Relaxed structures from a DFT study of these cases:
- an O vacancy with added H near the interface of amorphous Al2O3 on β-Ga2O3(-201)
- an O vacancy near the interface of amorphous Al2O3 on β-Ga2O3(-201)

They can include metastable forms and reference structures, such as a clean host or a free molecule. Learned potentials proposed many of the starting structures, and made any amorphous part.

A periodic cell (Al48Ga60HO161, charge +1), relaxed in r2SCAN:
270
Lattice="10.5862 0 0 0.3246 10.5813 0 0 0 25.3893" pbc="T T T"
Al 0.437 9.908 0.027
Ga 5.947 8.684 0.111
Ga 3.654 6.679 0.224
Ga 7.747 0.181 0.328
Ga 9.916 2.257 0.335
Ga 1.668 4.269 0.433
O 5.422 6.964 0.8
O 3.334 4.896 0.868
O 8.416 3.2 0.954
O 7.591 9.108 1.004
O 9.525 0.504 1.108
O 0.936 2.722 1.12
O 0.363 5.528 1.103
O 4.742 9.973 1.096
O 6.572 1.439 1.227
O 6.066 4.108 1.245
O 8.38 6.071 1.166
O 3.829 1.932 1.251
O 2.587 7.732 1.279
O 10.46 8.524 1.312
O 1.8 10.459 1.308
Ga 4.284 3.808 2.14
Ga 6.391 5.921 2.057
Ga 2.066 1.631 2.234
Ga 8.664 8.128 2.2
Ga 3.196 9.307 2.169
Ga 1.035 7.249 2.261
Ga 5.029 0.802 2.424
Ga 7.219 2.895 2.488
Ga 9.371 5.15 2.564
Ga 10.823 10.168 2.617
O 7.114 7.388 3.143
O 2.724 3.238 3.185
O 4.909 5.345 3.2
O 3.286 0.401 3.303
O 5.479 2.532 3.344
O 7.695 4.614 3.329
O 9.876 6.828 3.296
O 2.038 6.069 3.432
O 4.272 8.211 3.414
O 1.467 8.879 3.406
O 9.239 9.521 3.439
O 0.598 1.128 3.467
O 8.331 1.796 3.536
O 10.469 3.954 3.471
O 6.442 10.271 3.497
Ga 3.746 6.537 3.993
Ga 5.968 8.556 4.028
Ga 1.609 4.395 4.061
Ga 7.764 0.153 4.159
Ga 9.989 2.306 4.158
Ga 3.18 0.54 5.169
Ga 5.357 2.667 5.211
Ga 7.548 4.784 5.206
Ga 9.745 6.931 5.19
Ga 1.367 8.992 5.255
O 4.886 0.97 5.71
O 7.072 3.091 5.72
O 9.266 5.224 5.682
O 0.853 7.309 5.742
O 3.06 9.446 5.747
O 4.205 3.867 5.937
O 1.461 4.507 5.918
O 6.401 5.986 5.927
O 3.646 6.631 5.884
O 8.582 8.104 5.945
O 5.849 8.73 5.901
O 7.674 0.299 5.991
O 2.043 1.74 5.955
O 9.857 2.425 5.988
O 10.773 10.203 5.971
Ga 4.843 5.402 6.945
Ga 0.493 1.16 6.992
Ga 8.089 2.055 7.022
Ga 2.663 3.275 6.974
Ga 10.278 4.169 6.99
Ga 1.891 6.26 6.972
Ga 7.036 7.515 6.967
Ga 4.084 8.375 6.96
Ga 9.219 9.627 6.999
Ga 6.242 10.508 6.986
O 9.307 0.806 8.002
O 6.53 1.474 7.997
O 0.905 2.923 7.99
O 8.714 3.606 7.993
O 3.088 5.037 7.982
O 0.33 5.69 7.987
O 5.274 7.14 7.973
O 2.519 7.801 7.967
O 7.45 9.259 7.99
O 4.704 9.913 7.979
O 1.536 0.08 8.205
O 3.715 2.206 8.194
O 5.888 4.337 8.194
O 8.083 6.441 8.194
O 10.265 8.543 8.205
Ga 3.229 0.527 8.768
Ga 5.388 2.67 8.795
Ga 7.565 4.787 8.807
Ga 9.768 6.874 8.8
Ga 1.373 8.982 8.78
Ga 5.173 7.261 9.85
Ga 9.197 0.919 9.869
Ga 0.79 3.051 9.86
Ga 2.979 5.159 9.861
Ga 7.348 9.374 9.862
O 0.313 1.36 10.399
O 2.496 3.471 10.396
O 4.676 5.588 10.422
O 6.869 7.687 10.41
O 9.045 9.812 10.406
O 5.859 0.003 10.601
O 3.12 0.647 10.623
O 8.036 2.125 10.62
O 10.213 4.25 10.617
O 1.823 6.349 10.648
O 4.003 8.449 10.606
O 1.254 9.099 10.633
O 5.293 2.783 10.652
O 7.471 4.903 10.668
O 9.666 6.998 10.658
Ga 1.355 0.286 11.632
Ga 6.483 1.536 11.642
Ga 4.643 9.99 11.62
Ga 3.532 2.417 11.665
Ga 8.668 3.664 11.654
Ga 5.698 4.536 11.71
Ga 0.261 5.77 11.681
Ga 7.89 6.637 11.713
Ga 2.457 7.877 11.656
Ga 10.086 8.742 11.669
O 1.987 1.814 12.637
O 10.708 10.292 12.627
O 4.737 1.174 12.707
O 6.932 3.3 12.73
O 4.129 3.962 12.663
O 6.324 6.072 12.7
O 8.528 8.18 12.661
O 2.881 9.613 12.661
O 7.523 0.452 12.828
O 9.717 2.586 12.826
O 1.302 4.682 12.843
O 9.12 5.414 12.768
O 0.689 7.534 12.776
O 5.684 8.914 12.821
O 3.464 6.847 12.937
Ga 9.22 0.907 13.347
Ga 0.824 3.006 13.391
Ga 7.366 9.357 13.408
Ga 2.968 5.154 13.457
Ga 5.16 7.276 13.462
Al 2.805 9.725 14.433
Al 4.679 1.204 14.512
Al 6.892 3.374 14.53
Al 9.147 5.481 14.595
Al 0.576 7.628 14.593
O 4.464 10.145 14.939
O 6.309 1.75 14.998
O 1.309 0.237 15.142
O 8.552 3.858 15.078
O 0.2 5.959 15.11
O 2.182 8.222 15.148
O 9.098 0.975 15.184
O 0.75 2.911 15.22
O 5.672 4.523 15.204
O 7.273 9.483 15.249
O 3.538 2.302 15.347
O 2.888 5.038 15.266
O 8.023 6.666 15.31
O 5.34 7.367 15.306
O 10.001 8.74 15.39
Al 6.441 6.064 15.918
Al 1.874 1.708 16.002
Al 7.321 0.656 16.105
Al 4.077 3.886 16.092
Al 9.654 2.713 16.21
Al 5.575 9.044 16.159
Al 10.515 10.339 16.165
Al 1.371 5.135 16.438
Al 8.476 8.275 16.414
Al 2.364 8.29 16.952
O 5.669 0.113 17.068
O 0.127 1.358 17.123
O 7.989 2.222 17.082
O 10.489 4.157 17.186
O 8.742 10.177 17.225
O 1.525 6.762 17.339
O 6.761 8.051 17.325
O 3.969 9.037 17.261
O 2.664 4.153 17.433
O 6.941 5.22 17.384
O 1.062 9.434 17.443
O 2.631 1.027 17.542
O 5.109 3.483 17.662
O 9.324 7.162 17.696
Al 4.117 0.131 17.92
Al 6.984 3.378 18.085
Al 1.108 0.401 18.266
Al 8.22 5.913 18.349
Al 3.829 4.078 18.722
Al 0.342 7.38 18.668
Al 7.807 0.523 18.797
Al 10.228 4.076 18.915
O 8.475 4.23 18.988
Al 6.638 8.236 19.096
O 6.639 1.895 19.186
O 10.725 5.713 19.557
O 2.135 7.864 19.632
O 4.391 0.416 19.68
O 4.211 5.511 19.678
O 7.486 6.768 19.714
O 4.942 8.3 19.714
O 7.561 9.599 19.684
O 1.194 0.145 19.938
O 9.156 0.646 19.886
O 0.473 2.848 19.873
O 10.327 8.544 19.902
O 3.519 2.914 20.023
Al 3.638 7.127 20.114
Al 5.243 2.036 20.309
Al 1.961 3.041 20.825
Al 1.264 9.06 20.824
Al 9.067 9.541 20.814
Al 4.424 9.673 20.789
Al 10.554 1.239 20.865
O 5.864 3.678 21.031
Al 0.353 5.788 21.302
Al 5.056 5.252 21.359
Al 8 6.439 21.378
O 1.692 4.628 21.683
O 9.264 5.184 21.841
O 4.109 6.82 21.811
O 2.929 9.403 21.772
O 8.663 7.974 21.906
O 10.648 10.18 21.885
O 5.422 1.444 22.018
O 1.571 1.798 21.961
O 0.917 7.293 22.004
O 6.436 6.191 22.101
O 5.556 9.278 22.082
O 9.485 2.129 22.265
O 8.166 10.472 22.305
Al 6.182 0.02 22.736
Al 5.653 3.095 22.811
O 4.325 4.381 22.805
Al 5.494 7.607 22.824
Al 8.949 3.689 22.895
Al 9.34 0.494 23.127
Al 2.677 4.738 23.183
O 7.284 3.584 23.586
Al 3.108 9.405 23.559
Al 1.743 1.713 23.682
Al 0.976 7.353 23.733
Al 8.628 8.238 23.653
O 6.918 7.944 23.997
O 3.057 0.53 24.115
O 2.084 3.388 24.177
O 2.186 6.108 24.233
O 9.863 6.991 24.24
O 4.271 8.149 24.194
O 1.527 8.941 24.265
O 0.197 1.044 24.354
O 9.846 4.093 24.402
O 9.456 9.664 24.36
H 8.157 1.359 24.539
O 5.297 2.458 24.476
O 6.206 10.496 24.496
Al 4.5 0.997 25.166
Al 6.776 3.06 25.306
Al 9.58 5.609 25.296

A periodic cell (Al48Ga60HO161, charge +3), relaxed in r2SCAN:
270
Lattice="10.5862 0 0 0.3246 10.5813 0 0 0 25.3893" pbc="T T T"
Al 0.543 9.956 0.035
Ga 6.009 8.8 0.054
Ga 3.718 6.766 0.222
Ga 1.741 4.383 0.345
Ga 9.995 2.437 0.428
O 3.416 4.963 0.828
O 5.48 7.1 0.815
O 7.754 9.191 0.885
O 9.569 0.657 1.065
O 6.793 1.667 1.126
O 1.078 2.8 1.079
O 0.378 5.574 1.06
O 6.12 4.18 1.214
O 8.392 6.214 1.163
O 4.758 10.042 1.161
O 3.856 1.964 1.282
O 2.612 7.772 1.293
O 10.506 8.597 1.325
O 1.831 10.496 1.323
O 8.827 3.494 1.44
Ga 7.852 0.239 1.641
Ga 6.421 6.042 2.076
Ga 8.727 7.991 2.102
Ga 4.288 3.924 2.183
Ga 3.229 9.333 2.19
Ga 2.08 1.733 2.281
Ga 1.066 7.251 2.273
Ga 4.904 0.918 2.521
Ga 7.252 3.092 2.515
Ga 9.413 5.049 2.513
Ga 0.346 10.191 2.639
O 7.147 7.522 3.112
O 2.777 3.306 3.219
O 4.939 5.446 3.178
O 9.111 9.775 3.167
O 5.506 2.615 3.329
O 9.903 6.835 3.268
O 6.569 10.391 3.316
O 3.249 0.454 3.359
O 0.593 1.199 3.441
O 7.668 4.773 3.373
O 2.094 6.104 3.431
O 4.313 8.29 3.427
O 1.464 8.898 3.449
O 8.31 1.802 3.499
O 10.538 4.005 3.57
Ga 3.78 6.616 4.027
Ga 6.012 8.662 4.013
Ga 1.661 4.452 4.125
Ga 9.986 2.361 4.173
Ga 7.774 0.231 4.337
Ga 3.188 0.582 5.246
Ga 5.376 2.724 5.234
Ga 9.762 6.946 5.186
Ga 7.559 4.843 5.257
Ga 1.378 9.011 5.318
O 4.945 0.986 5.639
O 7.108 3.117 5.697
O 9.282 5.259 5.71
O 0.871 7.316 5.74
O 3.079 9.469 5.751
O 4.212 3.917 5.931
O 6.399 6.052 5.925
O 3.667 6.683 5.895
O 8.608 8.178 5.888
O 5.897 8.821 5.867
O 10.748 10.242 5.938
O 2.038 1.791 5.96
O 9.843 2.446 5.997
O 1.487 4.553 5.963
O 7.68 0.343 6.088
Ga 0.486 1.199 7.012
Ga 2.67 3.32 7.006
Ga 10.29 4.207 7.022
Ga 4.853 5.452 6.965
Ga 1.895 6.288 7.012
Ga 7.057 7.571 6.959
Ga 4.087 8.407 6.984
Ga 6.238 10.553 7.04
Ga 8.099 2.116 7.087
Ga 9.243 9.647 7.059
O 9.32 0.833 8.024
O 6.522 1.53 8.002
O 0.905 2.946 8.001
O 8.72 3.659 8.007
O 3.112 5.071 7.997
O 0.343 5.717 8.012
O 5.291 7.197 7.969
O 2.523 7.837 7.967
O 7.461 9.281 8
O 4.693 9.962 7.963
O 1.544 0.095 8.18
O 3.735 2.223 8.166
O 5.908 4.369 8.172
O 8.104 6.48 8.166
O 10.295 8.552 8.197
Ga 3.22 0.566 8.787
Ga 5.384 2.722 8.815
Ga 7.567 4.844 8.823
Ga 9.778 6.895 8.824
Ga 1.389 9.009 8.809
Ga 9.212 0.925 9.905
Ga 0.796 3.062 9.883
Ga 2.988 5.171 9.887
Ga 5.179 7.277 9.861
Ga 7.358 9.375 9.889
O 0.335 1.36 10.397
O 2.513 3.471 10.381
O 4.696 5.595 10.409
O 6.883 7.683 10.405
O 9.064 9.806 10.397
O 5.86 0.014 10.586
O 3.121 0.661 10.627
O 8.039 2.135 10.614
O 10.213 4.26 10.616
O 1.821 6.362 10.642
O 4 8.466 10.592
O 1.258 9.111 10.644
O 5.294 2.799 10.657
O 7.475 4.916 10.671
O 9.668 7.006 10.667
Ga 6.486 1.543 11.641
Ga 4.645 10 11.619
Ga 1.359 0.292 11.655
Ga 3.533 2.426 11.68
Ga 8.672 3.67 11.659
Ga 5.701 4.543 11.721
Ga 0.264 5.775 11.688
Ga 7.894 6.637 11.728
Ga 2.46 7.883 11.659
Ga 10.09 8.742 11.685
O 1.99 1.821 12.644
O 10.708 10.295 12.63
O 4.739 1.172 12.7
O 6.932 3.295 12.723
O 4.128 3.972 12.658
O 6.327 6.074 12.703
O 8.53 8.181 12.661
O 2.885 9.614 12.661
O 7.527 0.449 12.813
O 9.723 2.582 12.819
O 1.31 4.679 12.834
O 9.119 5.405 12.767
O 0.689 7.527 12.774
O 5.688 8.913 12.803
O 3.467 6.845 12.922
Ga 9.218 0.909 13.347
Ga 0.824 3.012 13.398
Ga 5.158 7.28 13.45
Ga 7.365 9.358 13.401
Ga 2.969 5.159 13.462
Al 2.803 9.705 14.435
Al 4.678 1.183 14.505
Al 6.884 3.35 14.524
Al 9.139 5.452 14.594
Al 0.572 7.6 14.59
O 4.465 10.124 14.936
O 6.308 1.725 14.992
O 1.304 0.219 15.137
O 8.543 3.827 15.074
O 0.193 5.928 15.102
O 2.18 8.194 15.136
O 9.095 0.955 15.184
O 0.749 2.905 15.227
O 5.655 4.495 15.184
O 7.272 9.461 15.239
O 3.532 2.278 15.331
O 2.883 5.021 15.267
O 8.013 6.64 15.296
O 5.329 7.347 15.291
O 9.996 8.712 15.382
Al 6.426 6.037 15.891
Al 1.874 1.693 15.992
Al 7.32 0.625 16.093
Al 4.071 3.859 16.071
Al 5.573 9.014 16.143
Al 9.641 2.679 16.204
Al 10.515 10.309 16.151
Al 1.352 5.086 16.419
Al 8.467 8.243 16.39
Al 2.365 8.245 16.935
O 5.678 0.078 17.068
O 0.121 1.326 17.123
O 7.982 2.179 17.088
O 10.454 4.131 17.181
O 3.965 9.003 17.249
O 8.738 10.143 17.222
O 6.925 5.17 17.346
O 1.517 6.717 17.326
O 6.753 8.012 17.302
O 2.634 4.096 17.42
O 1.067 9.394 17.424
O 2.636 1.002 17.53
O 5.091 3.438 17.648
O 9.303 7.122 17.678
Al 4.115 0.096 17.89
Al 6.959 3.34 18.062
Al 1.121 0.357 18.231
Al 8.194 5.869 18.307
Al 0.321 7.32 18.624
Al 3.803 4.018 18.7
Al 7.774 0.485 18.768
Al 10.182 4.035 18.9
O 8.432 4.195 18.989
Al 6.613 8.184 19.064
O 6.618 1.855 19.173
O 10.665 5.675 19.551
O 2.132 7.807 19.621
O 4.374 0.363 19.658
O 4.205 5.443 19.668
O 7.429 6.696 19.677
O 4.923 8.234 19.69
O 7.535 9.547 19.672
O 1.157 0.104 19.912
O 9.092 0.586 19.924
O 0.418 2.801 19.863
O 10.335 8.503 19.85
O 3.496 2.861 20.017
Al 3.628 7.059 20.086
Al 5.221 1.968 20.277
Al 9.065 9.454 20.723
Al 4.41 9.61 20.748
Al 10.534 1.191 20.812
Al 1.923 2.999 20.788
Al 1.266 9.003 20.774
O 5.853 3.609 21.043
Al 5.043 5.192 21.336
Al 0.307 5.743 21.287
Al 7.958 6.335 21.317
O 1.661 4.595 21.632
O 2.91 9.366 21.739
O 4.086 6.758 21.797
O 8.654 7.883 21.783
O 1.499 1.765 21.933
O 9.215 5.1 21.868
O 10.627 10.092 21.875
O 5.411 1.363 21.991
O 0.886 7.244 21.991
O 5.536 9.205 22.043
O 6.422 6.124 22.115
O 9.399 2.059 22.299
O 8.152 10.31 22.48
Al 6.451 10.522 22.75
Al 5.556 3.004 22.77
O 4.293 4.34 22.776
Al 5.464 7.553 22.798
Al 8.864 3.617 22.916
Al 9.384 0.43 23.079
Al 2.65 4.742 23.114
Al 8.586 8.223 23.482
Al 3.071 9.367 23.514
Al 1.685 1.717 23.65
O 7.21 3.376 23.665
Al 0.938 7.316 23.716
O 6.914 7.958 23.958
O 2.927 0.487 24.126
O 2.035 3.398 24.116
O 2.114 6.05 24.235
O 9.805 6.976 24.186
O 4.223 8.097 24.168
O 0.154 1.017 24.336
O 1.5 8.907 24.252
O 5.052 2.426 24.44
O 9.482 9.591 24.419
O 5.985 10.47 24.45
O 9.72 4.024 24.466
Al 4.351 0.929 25.162
H 8.777 9.566 25.155
Al 6.451 3.022 25.279
Al 9.551 5.628 25.295

A periodic cell (Al48Ga60HO161, net moment 1 μB), relaxed in r2SCAN:
270
Lattice="10.5862 0 0 0.3246 10.5813 0 0 0 25.3893" pbc="T T T"
Al 0.464 9.924 0.029
Ga 5.985 8.702 0.138
Ga 3.686 6.687 0.228
Ga 7.812 0.206 0.29
Ga 9.962 2.299 0.391
Ga 1.718 4.281 0.428
O 3.397 4.886 0.836
O 5.45 6.986 0.801
O 7.616 9.158 1.004
O 9.557 0.531 1.108
O 6.739 1.621 1.065
O 1.042 2.704 1.087
O 0.398 5.524 1.051
O 8.384 6.155 1.149
O 4.762 9.989 1.073
O 6.126 4.141 1.204
O 3.887 1.914 1.264
O 2.592 7.72 1.265
O 10.483 8.536 1.293
O 1.826 10.454 1.302
O 8.813 3.42 1.36
Ga 6.443 5.949 2.071
Ga 4.314 3.832 2.171
Ga 8.688 8.081 2.165
Ga 3.185 9.289 2.174
Ga 2.08 1.631 2.261
Ga 1.032 7.214 2.253
Ga 4.99 0.818 2.467
Ga 7.301 2.929 2.472
Ga 9.384 4.998 2.488
Ga 10.832 10.149 2.62
O 7.127 7.423 3.14
O 2.77 3.232 3.198
O 4.937 5.362 3.184
O 9.896 6.758 3.247
O 3.282 0.393 3.314
O 5.529 2.536 3.306
O 7.667 4.667 3.345
O 2.075 6.054 3.416
O 4.286 8.223 3.401
O 1.482 8.861 3.398
O 9.253 9.492 3.427
O 0.607 1.115 3.46
O 10.526 3.95 3.546
O 6.461 10.295 3.451
O 8.336 1.785 3.564
Ga 3.769 6.546 3.997
Ga 5.982 8.58 4.023
Ga 1.653 4.393 4.093
Ga 7.789 0.134 4.157
Ga 10.005 2.298 4.168
Ga 9.752 6.909 5.136
Ga 3.183 0.539 5.191
Ga 5.38 2.671 5.194
Ga 7.558 4.794 5.213
Ga 1.372 8.978 5.252
O 4.902 0.971 5.691
O 7.083 3.097 5.732
O 9.271 5.224 5.713
O 0.854 7.295 5.735
O 3.064 9.441 5.751
O 4.22 3.863 5.933
O 1.486 4.513 5.948
O 6.404 5.99 5.938
O 3.658 6.636 5.887
O 8.601 8.086 5.938
O 5.859 8.743 5.897
O 7.681 0.285 5.991
O 2.046 1.744 5.963
O 9.864 2.415 6.004
O 10.784 10.197 5.971
Ga 4.852 5.401 6.947
Ga 0.496 1.157 6.998
Ga 8.101 2.051 7.023
Ga 2.676 3.276 6.982
Ga 10.285 4.168 7.001
Ga 1.893 6.257 6.977
Ga 7.051 7.513 6.959
Ga 4.092 8.371 6.963
Ga 9.23 9.611 6.987
Ga 6.253 10.504 6.98
O 9.313 0.794 8.008
O 6.541 1.466 8.003
O 0.914 2.918 8.002
O 8.726 3.594 8.017
O 3.107 5.037 7.992
O 0.345 5.682 8.015
O 5.282 7.144 7.979
O 2.525 7.797 7.975
O 7.459 9.249 7.991
O 4.711 9.915 7.98
O 1.539 0.082 8.219
O 3.721 2.206 8.204
O 5.891 4.338 8.209
O 8.083 6.444 8.212
O 10.267 8.544 8.218
Ga 3.235 0.525 8.772
Ga 5.4 2.665 8.795
Ga 7.573 4.783 8.81
Ga 9.773 6.87 8.801
Ga 1.377 8.98 8.782
Ga 5.176 7.259 9.848
Ga 9.198 0.916 9.866
Ga 0.791 3.05 9.861
Ga 2.983 5.157 9.862
Ga 7.351 9.369 9.855
O 0.308 1.363 10.42
O 2.493 3.473 10.415
O 4.675 5.593 10.444
O 6.866 7.691 10.434
O 9.04 9.813 10.426
O 3.12 0.647 10.633
O 8.039 2.118 10.636
O 10.215 4.244 10.637
O 4.006 8.446 10.618
O 1.254 9.098 10.643
O 6.187 10.578 10.611
O 5.294 2.78 10.661
O 7.471 4.901 10.68
O 1.827 6.343 10.666
O 9.666 6.997 10.669
Ga 1.354 0.282 11.635
Ga 6.482 1.531 11.641
Ga 4.643 9.987 11.62
Ga 3.533 2.414 11.668
Ga 8.668 3.661 11.657
Ga 5.7 4.532 11.713
Ga 0.261 5.768 11.683
Ga 7.892 6.633 11.716
Ga 2.458 7.875 11.658
Ga 10.086 8.738 11.67
O 10.71 10.285 12.644
O 4.735 1.171 12.716
O 1.99 1.807 12.655
O 6.931 3.296 12.74
O 4.133 3.956 12.679
O 6.329 6.065 12.72
O 8.533 8.173 12.679
O 2.879 9.61 12.67
O 7.515 0.454 12.845
O 9.71 2.588 12.846
O 9.118 5.412 12.78
O 0.686 7.532 12.786
O 5.677 8.917 12.838
O 1.297 4.684 12.861
O 3.459 6.85 12.953
Ga 9.217 0.904 13.344
Ga 0.823 3.004 13.39
Ga 7.365 9.353 13.406
Ga 2.968 5.152 13.456
Ga 5.16 7.272 13.461
Al 2.796 9.722 14.435
Al 4.672 1.202 14.512
Al 6.885 3.371 14.531
Al 9.14 5.479 14.597
Al 0.566 7.626 14.592
O 6.298 1.751 15.009
O 4.452 10.146 14.951
O 8.541 3.86 15.09
O 0.19 5.96 15.121
O 1.299 0.233 15.15
O 9.089 0.974 15.187
O 0.744 2.912 15.225
O 5.665 4.518 15.213
O 2.17 8.221 15.156
O 2.882 5.04 15.27
O 8.017 6.663 15.321
O 5.334 7.364 15.312
O 7.267 9.48 15.253
O 3.53 2.3 15.354
O 9.993 8.737 15.397
Al 6.433 6.06 15.917
Al 1.865 1.707 16.001
Al 7.316 0.652 16.102
Al 4.068 3.886 16.09
Al 9.646 2.711 16.208
Al 5.568 9.04 16.157
Al 10.508 10.338 16.163
Al 1.359 5.134 16.436
Al 8.466 8.274 16.415
Al 2.349 8.287 16.955
O 5.659 0.107 17.071
O 0.115 1.357 17.125
O 7.983 2.221 17.085
O 10.478 4.158 17.188
O 8.733 10.177 17.227
O 1.511 6.759 17.346
O 6.754 8.054 17.331
O 3.955 9.029 17.261
O 2.65 4.152 17.434
O 6.926 5.224 17.391
O 1.049 9.433 17.447
O 2.619 1.024 17.541
O 5.098 3.483 17.666
O 9.309 7.165 17.705
Al 4.102 0.122 17.909
Al 6.975 3.38 18.082
Al 1.095 0.402 18.265
Al 8.204 5.918 18.357
Al 3.817 4.086 18.718
Al 0.328 7.384 18.674
Al 7.803 0.524 18.791
Al 10.211 4.079 18.915
O 8.458 4.231 18.989
Al 6.63 8.245 19.098
O 6.631 1.893 19.175
O 10.691 5.718 19.564
O 2.117 7.868 19.627
O 4.374 0.418 19.665
O 4.199 5.526 19.664
O 7.467 6.77 19.724
O 4.932 8.313 19.705
O 7.553 9.607 19.688
O 1.184 0.147 19.937
O 9.15 0.654 19.88
O 0.461 2.849 19.863
O 10.313 8.552 19.906
O 3.502 2.917 20.012
Al 3.626 7.142 20.106
Al 5.223 2.031 20.274
Al 1.945 3.046 20.816
Al 1.251 9.067 20.824
Al 9.06 9.557 20.824
Al 4.42 9.682 20.787
Al 10.544 1.246 20.865
O 5.842 3.682 21.004
Al 5.048 5.27 21.342
Al 0.318 5.785 21.311
Al 7.985 6.448 21.39
O 1.668 4.635 21.662
O 4.113 6.839 21.794
O 2.922 9.4 21.758
O 9.225 5.175 21.855
O 8.652 7.984 21.911
O 10.639 10.191 21.886
O 5.402 1.431 21.977
O 1.567 1.802 21.95
O 0.898 7.289 22.003
O 6.426 6.189 22.12
O 5.557 9.286 22.074
O 9.477 2.143 22.249
O 8.17 10.494 22.301
Al 6.185 0.028 22.723
Al 5.571 3.078 22.757
O 4.291 4.393 22.755
Al 5.487 7.62 22.832
Al 8.884 3.667 22.91
Al 9.346 0.524 23.146
Al 2.652 4.75 23.161
Al 3.091 9.387 23.547
O 7.194 3.513 23.598
Al 1.741 1.717 23.674
Al 0.969 7.343 23.737
Al 8.632 8.243 23.662
O 6.916 7.976 23.995
O 3.034 0.505 24.098
O 2.061 3.403 24.145
O 2.19 6.112 24.215
O 9.854 6.983 24.228
O 4.268 8.154 24.18
O 0.222 1.036 24.347
O 1.516 8.933 24.251
O 5.093 2.46 24.405
O 9.748 4.068 24.417
O 9.452 9.678 24.364
H 8.318 1.429 24.52
O 6.237 10.556 24.485
Al 4.449 0.946 25.161
Al 6.513 3.043 25.249
Al 9.567 5.609 25.304
